DFT results

Calculations on Tl$_2$MnCl$_2$Br$_4$ (I4/mmm) with DFT-HSE06 yield a formation energy per atom of -0.92 eV atom⁻¹.

With DFT-PBEsol, we obtain for HfTi3C2N2 (P4mm) a formation energy per atom of -1.40 eV atom⁻¹.

Calculations on Sc$_2$GeTe (R3m) with DFT-r2SCAN (remark: doubtful: it includes the strain energy of another functional's geometry) yield a formation energy per atom of -1.11 eV atom⁻¹.

Calculations on the hafnium tin zinc nitride HfSnZnN (Cmcm) with DFT-PBEsol yield a formation energy per atom of -0.32 eV atom⁻¹.

Calculations on the magnesium cadmium zinc telluride MgCdZn$_2$Te$_4$ (R3m) with PET-OMat-S (machine-learned potential) yield a formation energy per atom of -0.56 eV atom⁻¹.

Calculations on WRu2Pt (Cmcm) with r2SCAN+SOC yield a formation energy per atom of -0.24 eV atom⁻¹.

With r2SCAN+D3(BJ), we obtain for the tantalum iridium ruthenium silicide TaIr$_2$RuSi$_2$ (I4mm) a formation energy per atom of -0.69 eV atom⁻¹.

With BEEF-vdW, we obtain for NbRuCu (I4mm) (remark: doubtful: it includes the strain energy of another functional's geometry) a formation energy per atom of -0.08 eV atom⁻¹.

Calculations on MoPt$_2$S$_5$Te (Cm) with r2SCAN+rVV10 yield a formation energy per atom of -0.43 eV atom⁻¹.

Calculations on intermetallic Zr$_5$AgIn$_4$ (P4/mmm) with rev-vdW-DF2 (remark: doubtful: it includes the strain energy of another functional's geometry) yield a formation energy per atom of -0.30 eV atom⁻¹.

Calculations on BaZrN2 (I-42d) with DFT-PBEsol yield a formation energy per atom of -1.34 eV atom⁻¹.

Calculations on intermetallic Au$_6$Cu$_5$ (Immm) with DFT-HSE06 (remark: doubtful: it includes the strain energy of another functional's geometry) yield a formation energy per atom of -0.03 eV atom⁻¹.

Calculations on intermetallic Co$_2$Pt$_2$Ni$_3$ (R3m) with SevenNet-l3i5 (machine-learned potential) yield a formation energy per atom of 0.04 eV atom⁻¹.

With DFT-r2SCAN, we obtain for intermetallic ScPtZn (P$\bar{6}$2m) a formation energy per atom of -0.99 eV atom⁻¹.

Calculations on the tin selenide Sn$_4$Se$_5$ (I4/m) with DFT-HSE06 (remark: doubtful: it includes the strain energy of another functional's geometry) yield a formation energy per atom of -0.34 eV atom⁻¹.

With DFT-HSE06, we obtain for Ba$_2$SbSnP (P2$_1$/m) a formation energy per atom of -0.92 eV atom⁻¹.